Simulation summary

W2Mo2P5As3 (Cm) was studied in PET-OMAD-S (machine-learned potential) (remark: without LO-TO splitting), where its highest zone-center phonon frequency equals 474 cm⁻¹.
MnSiAl2 (I4/mmm) was studied in DFT-LDA (remark: doubtful; without LO-TO splitting), where its highest zone-center phonon frequency equals 431 cm⁻¹.
Within GGA-PBEsol, Pd6Mg2B (Fm-3m) (remark: without LO-TO splitting) is found to have a highest zone-center phonon frequency of 590 cm⁻¹.
Within SevenNet-0 (machine-learned potential), FeCo2Pd5 (Cmmm) (remark: without LO-TO splitting) is found to have a highest zone-center phonon frequency of 192 cm⁻¹.
Within MACE-MPA-0 (machine-learned potential), Nb3Mo2Co (Cmmm) (remark: without LO-TO splitting) is found to have a highest zone-center phonon frequency of 247 cm⁻¹.
CdGe4Se5 (I4/mmm) was studied in r²SCAN (remark: without LO-TO splitting), where its highest zone-center phonon frequency equals 172 cm⁻¹.
TiNiSi2 (P4/mmm) was studied in GGA-PBEsol (remark: without LO-TO splitting), where its highest zone-center phonon frequency equals 411 cm⁻¹.
Within GGA-PBEsol, PbLaPSe (R3m) (remark: without LO-TO splitting) is found to have a highest zone-center phonon frequency of 240 cm⁻¹.
Within rVV10, PbGeBr4 (P2/m) (remark: without LO-TO splitting) is found to have a highest zone-center phonon frequency of 159 cm⁻¹.
Within PET-OMat-S (machine-learned potential), FePt3Pd8 (P2/m) (remark: without LO-TO splitting) is found to have a highest zone-center phonon frequency of 209 cm⁻¹.
Within PET-OMAD-S (machine-learned potential), In4Al3P6Sb (R3m) (remark: without LO-TO splitting) is found to have a highest zone-center phonon frequency of 438 cm⁻¹.
Mo3Pt5 (Cmmm) was studied in GGA-PBEsol (remark: without LO-TO splitting), where its highest zone-center phonon frequency equals 225 cm⁻¹.
Within EAM (force field), TiW4 (I4/m) (remark: without LO-TO splitting) is found to have a highest zone-center phonon frequency of 290 cm⁻¹.
Within MACE-MPA-0 (machine-learned potential), AgRu7 (Fm-3m) (remark: without LO-TO splitting) is found to have a highest zone-center phonon frequency of 203 cm⁻¹.
C6H2F4O2 (P21/c) ((010) biaxial strain, ε = +2%) was studied in r2SCAN+D3(BJ) (remark: without LO-TO splitting), where its highest zone-center phonon frequency equals 3475 cm⁻¹.
Within SevenNet-l3i5 (machine-learned potential), Zr3GeO (Cmcm) (remark: without LO-TO splitting) is found to have a highest zone-center phonon frequency of 469 cm⁻¹.
WMo3 (P21/m) was studied in PET-OMat-S (machine-learned potential) (remark: without LO-TO splitting), where its highest zone-center phonon frequency equals 281 cm⁻¹.
Within PET-OMat-S (machine-learned potential), Cs4RbKSb2 (P-62m) (remark: without LO-TO splitting) is found to have a highest zone-center phonon frequency of 111 cm⁻¹.
Fe2Rh3Pt2Ni (Amm2) was studied in PET-OMat-S (machine-learned potential) (remark: without LO-TO splitting), where its highest zone-center phonon frequency equals 259 cm⁻¹.
Sc2Hf3Fe (P63/mmc) was studied in r²SCAN (remark: without LO-TO splitting), where its highest zone-center phonon frequency equals 264 cm⁻¹.
Within r²SCAN, Sc2MnAgC (P4/mmm) (remark: not the ground state; doubtful; without LO-TO splitting) is found to have a highest zone-center phonon frequency of 622 cm⁻¹.
MnCoLi2 (P4/mmm) was studied in r²SCAN (remark: doubtful; without LO-TO splitting), where its highest zone-center phonon frequency equals 464 cm⁻¹.
C4H12I4N2 (P-1) (pressure: 3 GPa) was studied in HSE (remark: without LO-TO splitting), where its highest zone-center phonon frequency equals 3293 cm⁻¹.
WFeIr2 (P4/mmm) was studied in r²SCAN (remark: without LO-TO splitting), where its highest zone-center phonon frequency equals 220 cm⁻¹.